DFT results

AcIr2In2 (P4/nmm) by r2SCAN+rVV10 -> volume 22.6 A^3/atom
B2 ScRu (Pm-3m) by r²SCAN -> density 7.45 g/cm3, energy above the lowest-energy combination of other phases -34 meV atom⁻¹, E_coh 5.72 eV/atom, density of states at the Fermi level 0.76 per eV per atom; vs expt.: density = 7.4 g/cm³ (B2)
Ca3Au2Bi (Pnma) by Meep, on r2SCAN+rVV10 -> wire-grid polarisation extinction ratio for 365 nm light 20.9 dB, transmittance of the wire-grid polariser at a wavelength of 365 nm 64 %
Ba5Bi3O11 (Amm2) by r²SCAN -> maximum atomic magnetic moment μ_max 0.16 μB, magnetic polarization J 0.00 T, magnitude of the spin polarization at the Fermi level 0.00 %, ferromagnetic stabilization energy relative to the lowest competing magnetic order -7 meV per magnetic atom
AlVO4 (Cmcm) by r²SCAN -> volume 10.8 A^3/atom
In8SiO14 (Pmc2_1) by r²SCAN -> net magnetization 0.00 μB/atom
BaIn2 (Imma) by r²SCAN -> phonon contribution to the resistivity at T = 300 K along the best-conducting axis 29.97 micro-ohm cm
orthorhombic CaSnO3 by HSE -> theoretical smallest direct band-gap energy E_g,dir 4.33 eV, density 5.57 g/cm3, energy above the lowest-energy combination of other phases -9 meV atom⁻¹; vs expt.: density = 5.572 g/cm³ (perovskite type, X-ray cell volume)
Mn8Rh (I4/mmm) by r²SCAN -> volume 14.2 A^3/atom
MgAg6Sn (P4/mmm) by r2SCAN+rVV10 -> volume 17.8 A^3/atom
Ta2Ir6B (Fm-3m) by r²SCAN -> density 19.95 g/cm3, energy above the lowest-energy combination of other phases 113 meV atom⁻¹, E_coh 7.78 eV/atom, density of states at the Fermi level 0.44 per eV per atom
Ca2Cu (Pnma) by optB86b-vdW -> density 2.71 g/cm3, energy above the lowest-energy combination of other phases -4 meV atom⁻¹, density of states at the Fermi level 0.74 per eV per atom
Ti5NbC3 (C2/m) by GGA-PBEsol -> volume 13.1 A^3/atom
MnFe4Ga (P3m1), (10-11) surface by r²SCAN -> surface energy γ 1.91 J m-2
ordered Mg0.2Zn0.8Te (I-4m2) by HSE -> theoretical bandgap energy 2.42 eV
TiPtZn2 (F-43m) by r²SCAN -> density 10.67 g/cm3, energy above the lowest-energy combination of other phases 10 meV atom⁻¹, E_coh 3.93 eV/atom, density of states at the Fermi level 0.38 per eV per atom
SrCo2In9(21-31) surface (P6/mmm), no spin by GGA-PBEsol -> surface energy γ 0.82 J m-2
FeZn (P4/mmm), transition: Curie by r2SCAN linear response, Monte Carlo -> linear-response Curie temperature T_C 1067 K
Dy5As4S (I4/m) by r²SCAN -> density 8.01 g/cm3, energy above the lowest-energy combination of other phases -1 meV atom⁻¹, density of states at the Fermi level 0.18 per eV per atom
La4Si3 (I-43d) by HSE -> E_form -0.77 eV/atom
Ba3(BO3)P (P6_3/mmc) by r²SCAN -> E_form -2.50 eV/atom
Zn2SiTe4 (I-4) by MPB, on r2SCAN+rVV10 with the gap of HSE06 (remark: the shortest wavelength that was tried) -> shortest anomalous-dispersion wavelength λ_min of a waveguide 858 nm
Y3Mg2Cu3 (Cmcm) by r²SCAN (remark: the magnetic order is undecided) -> net magnetization 0.06 μB/atom
NaCaTiTaO6 (Pc) by r²SCAN -> volume 11.4 A^3/atom
Si3As4 (P-43m) by r2SCAN+rVV10 -> lattice contribution to the thermal conductivity at 300 K, maximized over direction (Boltzmann equation, r2SCAN functional) 20.43 W/(m K)
Mn4OF6 (P4_2/nmc) by r2SCAN+U -> maximum atomic magnetic moment μ_max 4.18 μB, magnetic polarization J 0.00 T, ferromagnetic stabilization energy relative to the lowest competing magnetic order -25 meV per magnetic atom
G-phase Ta6Fe16Si7 by r²SCAN -> net magnetization 0.00 μB/atom
Al2VO5 (Cmcm) by r2SCAN+U, with HSE06's ε∞ -> frequency of the highest optical mode at the Γ point (LO–TO splitting included) 944 cm-1, largest principal refractive index 2.02
SrAlGeF (P4/nmm) by Boltzmann equation in the hybrid HSE06 (remark: without scattering by electrons; metallic, and in good metals electrons carry most of the heat; the lattice part leaves out scattering by electrons, so may be too high) -> anisotropy factor κ_lat(max)/κ_lat(min) at T = 300 K from the BTE with the HSE06 hybrid functional 2.64, phonon thermal conductivity κ_ph in the direction where it is lowest, from the Boltzmann equation with HSE06 at 300 K 2.66 W/(m K), average κ_L at 300 K (HSE06, BTE) 5.56 W/(m K), average lattice thermal conductivity at 300 K for a grain size of 20 nm (HSE06) 2.91 W/(m K)
La3PtSi2 (Pnma) by r²SCAN -> density 6.88 g/cm3, energy above the lowest-energy combination of other phases 21 meV atom⁻¹, E_coh 5.42 eV/atom, density of states at the Fermi level 0.46 per eV per atom
Al4Cr2O9 (P-3c1) by r2SCAN+U -> density 4.42 g/cm3
Ca2GeV2O8 (C2/m) by r2SCAN+U -> B_0 136 GPa